Zr2Co2Ag (Immm) by PET-OMat-S (machine-learned potential) → incompressibility 135 GPa
Cr7Ga3 (C2/m) by PBEsol+DMFT → maximum PM-phase persistent d-shell moment 2.219 μB, maximum instantaneous local moment of a d shell 2.938 μB
HfCoGe2 (P4/nmm) by r2SCAN → unit-cell parameter a 3.773 Å, unit-cell edge length c 8.773 Å, calculated density 10.18 g/cm^3, mean NN distance 2.536 Å
VMnCo4Ga2 (R3m), R3m order with 25% unlike pairs by PET-OMat-S (machine-learned potential) → total energy with respect to the R-3m configuration with 100% unlike-atom pairs 53.75 meV per atom
Ag2Ga2SSe3 (P1), P1 order with 50% unlike pairs by r2SCAN → enthalpy of formation -0.42 eV atom⁻¹
Mn2Co4AlGe (P4/mmm), +1.5% uniaxial strain along [001] by r2SCAN → volume 11.5 Å³ per atom
ZrNi2In3 (P6/mmm) by vdW-DF2 → mean density of states in a window of roughly ±0.2 eV centred on EF 0.686 states/eV per atom
HfPSe (Immm) by AM05 (remark: doubtful: it includes the strain energy of another functional's geometry) → enthalpy of formation -1.16 eV atom⁻¹